Simulation summary

At the MACE-MPA-0+D3(BJ) (machine-learned potential) level, Sc4SbAs3O12 (R3m) shows an elastic constant C44 of 26.32 GPa, a largest normal-mode wavenumber at the simulation cell's Brillouin-zone center of 707.7 cm⁻¹, a mixing energy relative to ScAsO3 and ScSbO3 in the R3m structure of 4.402 meV/atom, a polycrystalline Poisson's ratio ν (Hill average) of 0.316, a polycrystalline P-wave velocity of 5.732 km s⁻¹ and a transverse sound velocity vt of the polycrystalline aggregate of 2.975 km s⁻¹. At the PET-OMat-S (machine-learned potential) level, Zr2WSi2 (P4/mbm) shows an elastic constant C44 of 128.3 GPa, a polycrystalline Poisson's ratio ν (Hill average) of 0.217, a polycrystalline P-wave velocity of 6.223 km s⁻¹, a transverse sound velocity vt of the polycrystalline aggregate of 3.743 km s⁻¹ and a ΘD (elastic) of 478.3 K. At the SevenNet-0 (machine-learned potential) level, Mg5Pd (P4/mmm) shows an elastic constant C44 of 15.34 GPa, a polycrystalline Poisson's ratio ν (Hill average) of 0.371, a polycrystalline P-wave velocity of 4.652 km s⁻¹, a transverse sound velocity vt of the polycrystalline aggregate of 2.108 km s⁻¹ and a ΘD (elastic) of 258.7 K. According to PET-MAD-S 1.6 (machine-learned potential), Cs2Rb2OAt2 (I4/mmm) has an elastic constant C44 of 3.92 GPa and a polycrystalline Poisson's ratio ν (Hill average) of 0.228. At the PET-MAD-S 1.6 (machine-learned potential) level, V4MoIr5 (P4/mmm) shows an elastic constant C44 of 131.2 GPa, a polycrystalline Poisson's ratio ν (Hill average) of 0.300, a polycrystalline P-wave velocity of 5.217 km s⁻¹, a transverse sound velocity vt of the polycrystalline aggregate of 2.786 km s⁻¹ and a ΘD (elastic) of 385.4 K. According to EAM (force field), TaWMo2 (P4/mmm) has an elastic constant C44 of 115.7 GPa, a polycrystalline Poisson's ratio ν (Hill average) of 0.311, a polycrystalline P-wave velocity of 5.356 km s⁻¹, a transverse sound velocity vt of the polycrystalline aggregate of 2.804 km s⁻¹ and a ΘD (elastic) of 368.6 K. According to PBEsol, Na3YCl6 (R-3) has an elastic constant C44 of 11.87 GPa, a polycrystalline Poisson's ratio ν (Hill average) of 0.314, a polycrystalline P-wave velocity of 3.828 km s⁻¹, a transverse sound velocity vt of the polycrystalline aggregate of 1.995 km s⁻¹ and a ΘD (elastic) of 223.6 K. According to PBEsol, Mg4ScZn5 (P4/mmm) has an elastic constant C44 of 54.40 GPa, a polycrystalline Poisson's ratio ν (Hill average) of 0.281, a polycrystalline P-wave velocity of 4.750 km s⁻¹, a transverse sound velocity vt of the polycrystalline aggregate of 2.622 km s⁻¹ and a ΘD (elastic) of 336.2 K. At the r2SCAN level, AgGaS2 (P3m1) shows an elastic constant C44 of 14.61 GPa, a polycrystalline Poisson's ratio ν (Hill average) of 0.384, a polycrystalline P-wave velocity of 4.534 km s⁻¹, a transverse sound velocity vt of the polycrystalline aggregate of 1.970 km s⁻¹ and a ΘD (elastic) of 249.0 K. Experiment gives AgGaS2 (I-42d) a Poisson's ratio of 0.37 and a Debye temperature of 255 K (T -> 0 K). At the PET-MAD-S 1.6+D3(BJ) (machine-learned potential) level, Zn4TeSe3 (R-3m) shows an elastic constant C44 of 9.82 GPa, a largest normal-mode wavenumber at the simulation cell's Brillouin-zone center of 222.7 cm⁻¹, a mixing energy relative to ZnTe and ZnSe in the R-3m structure of 6.051 meV/atom and a polycrystalline Poisson's ratio ν (Hill average) of 0.266. According to MACE-MPA-0 (machine-learned potential), Pd2AgZn (P4/mmm) has an elastic constant C44 of 68.49 GPa and a polycrystalline Poisson's ratio ν (Hill average) of 0.338. According to PET-OMAD-S (machine-learned potential), HfZrNbN2 (R3m) has an elastic constant C44 of 96.25 GPa and a polycrystalline Poisson's ratio ν (Hill average) of 0.294. At the PET-OMat-S (machine-learned potential) level, Sr4Mg5La (P4/mmm) shows an elastic constant C44 of 20.27 GPa, a polycrystalline Poisson's ratio ν (Hill average) of 0.233, a polycrystalline P-wave velocity of 3.677 km s⁻¹, a transverse sound velocity vt of the polycrystalline aggregate of 2.170 km s⁻¹ and a ΘD (elastic) of 218.2 K. At the PET-OMat-S (machine-learned potential) level, Hf5In (P4/mmm) shows an elastic constant C44 of 60.14 GPa, a polycrystalline Poisson's ratio ν (Hill average) of 0.326, a polycrystalline P-wave velocity of 3.290 km s⁻¹, a transverse sound velocity vt of the polycrystalline aggregate of 1.671 km s⁻¹ and a ΘD (elastic) of 197.8 K. According to PET-OMat-S (machine-learned potential), V8Sn (I4/mmm) has an elastic constant C44 of 48.05 GPa, a polycrystalline Poisson's ratio ν (Hill average) of 0.362, a polycrystalline P-wave velocity of 5.729 km s⁻¹, a transverse sound velocity vt of the polycrystalline aggregate of 2.666 km s⁻¹ and a ΘD (elastic) of 367.3 K. According to PBEsol, ordered AgCl0.5Br0.5 (I-42d) has an elastic constant C44 of 5.33 GPa and a polycrystalline Poisson's ratio ν (Hill average) of 0.461. At the MACE-MPA-0 (machine-learned potential) level, BeCd3Te4 (I-42m) shows an elastic constant C44 of 21.86 GPa, a polycrystalline Poisson's ratio ν (Hill average) of 0.334, a polycrystalline P-wave velocity of 3.325 km s⁻¹, a transverse sound velocity vt of the polycrystalline aggregate of 1.662 km s⁻¹ and a ΘD (elastic) of 173.5 K. At the PET-OMat-S (machine-learned potential) level, Nb8Co (I4/mmm) shows an elastic constant C44 of 22.68 GPa, a largest normal-mode wavenumber at the simulation cell's Brillouin-zone center of 220.8 cm⁻¹, a polycrystalline Poisson's ratio ν (Hill average) of 0.412, a polycrystalline P-wave velocity of 5.117 km s⁻¹, a transverse sound velocity vt of the polycrystalline aggregate of 1.976 km s⁻¹ and a ΘD (elastic) of 257.1 K. At the PET-MAD-S 1.6 (machine-learned potential) level, CaLa4Y (P4/mmm) shows an elastic constant C44 of 13.98 GPa, a polycrystalline Poisson's ratio ν (Hill average) of 0.348, a polycrystalline P-wave velocity of 2.531 km s⁻¹, a transverse sound velocity vt of the polycrystalline aggregate of 1.221 km s⁻¹ and a ΘD (elastic) of 122.8 K. According to PBEsol, MgCdHg2Te4 (R3m) has an elastic constant C44 of 11.34 GPa, a polycrystalline Poisson's ratio ν (Hill average) of 0.352, a polycrystalline P-wave velocity of 3.007 km s⁻¹, a transverse sound velocity vt of the polycrystalline aggregate of 1.438 km s⁻¹ and a ΘD (elastic) of 148.4 K. At the MACE-MPA-0 (machine-learned potential) level, ordered SrMg0.5Zn0.5 (P4/mmm) shows an elastic constant C44 of 22.22 GPa and a polycrystalline Poisson's ratio ν (Hill average) of 0.221. At the PBEsol level, LiAuH2 (R-3m) shows an elastic constant C44 of 21.77 GPa, a polycrystalline Poisson's ratio ν (Hill average) of 0.279, a polycrystalline P-wave velocity of 2.917 km s⁻¹, a transverse sound velocity vt of the polycrystalline aggregate of 1.616 km s⁻¹ and a ΘD (elastic) of 248.2 K. According to PBEsol, Au5Ag2Cu (I4/mmm) has an elastic constant C44 of 46.68 GPa, a polycrystalline Poisson's ratio ν (Hill average) of 0.411, a polycrystalline P-wave velocity of 3.504 km s⁻¹, a transverse sound velocity vt of the polycrystalline aggregate of 1.364 km s⁻¹ and a ΘD (elastic) of 181.7 K. According to PET-OMat-S (machine-learned potential), TaRu3Si2 (P4/mmm) has an elastic constant C44 of 75.58 GPa, a polycrystalline Poisson's ratio ν (Hill average) of 0.332, a polycrystalline P-wave velocity of 5.767 km s⁻¹, a transverse sound velocity vt of the polycrystalline aggregate of 2.894 km s⁻¹ and a ΘD (elastic) of 403.9 K. At the SevenNet-0 (machine-learned potential) level, TiAg5 (P4/mmm) shows an elastic constant C44 of 27.18 GPa, a polycrystalline Poisson's ratio ν (Hill average) of 0.417, a polycrystalline P-wave velocity of 3.599 km s⁻¹, a transverse sound velocity vt of the polycrystalline aggregate of 1.357 km s⁻¹ and a ΘD (elastic) of 175.5 K. According to PET-OMAD-S (machine-learned potential), Ca3Mg4Sc (P4/mmm) has an elastic constant C44 of 29.05 GPa and a polycrystalline Poisson's ratio ν (Hill average) of 0.271. According to PBEsol, stannite-type Zn2CuGaSe4 has an elastic constant C44 of 40.27 GPa, a polycrystalline Poisson's ratio ν (Hill average) of 0.312, a polycrystalline P-wave velocity of 4.442 km s⁻¹, a transverse sound velocity vt of the polycrystalline aggregate of 2.321 km s⁻¹ and a ΘD (elastic) of 275.9 K. At the PET-MAD-S 1.6 (machine-learned potential) level, SrZrPt2 (P4/mmm) shows an elastic constant C44 of 27.53 GPa, a polycrystalline Poisson's ratio ν (Hill average) of 0.324, a polycrystalline P-wave velocity of 3.554 km s⁻¹, a transverse sound velocity vt of the polycrystalline aggregate of 1.813 km s⁻¹ and a ΘD (elastic) of 216.4 K. At the PET-OMat-S (machine-learned potential) level, Ga4Al2PAs5 (R3) shows an elastic constant C44 of 34.02 GPa, a polycrystalline Poisson's ratio ν (Hill average) of 0.236, a calculated Vickers hardness (empirical relation) of 6.091 GPa, a polycrystalline P-wave velocity of 5.152 km s⁻¹, a transverse sound velocity vt of the polycrystalline aggregate of 3.027 km s⁻¹ and a ΘD (elastic) of 350.2 K. According to r2SCAN, MgCdHg2S4 (I-42m) has an elastic constant C44 of 24.23 GPa, a polycrystalline Poisson's ratio ν (Hill average) of 0.374, a polycrystalline P-wave velocity of 3.828 km s⁻¹, a transverse sound velocity vt of the polycrystalline aggregate of 1.719 km s⁻¹ and a ΘD (elastic) of 197.2 K. According to PET-OMat-S (machine-learned potential), Rb3K2CuP2 (R-3m) has an elastic constant C44 of 11.12 GPa, a polycrystalline Poisson's ratio ν (Hill average) of 0.219, a polycrystalline P-wave velocity of 3.305 km s⁻¹, a transverse sound velocity vt of the polycrystalline aggregate of 1.981 km s⁻¹ and a ΘD (elastic) of 205.8 K. According to SevenNet-l3i5 (machine-learned potential), Hf3Zr3TiN7 (I4mm) has an elastic constant C44 of 95.99 GPa and a polycrystalline Poisson's ratio ν (Hill average) of 0.292.